DFT results

r2SCAN-L run on Ag8CuNi in Cmmm (remark: doubtful: it includes the strain energy of another functional's geometry) finished: heat of formation = 0.10 eV/atom